Simulation summary

r2SCAN run on Ta2V4InSn (space group P4/mmm) finished: bulk modulus = 148 GPa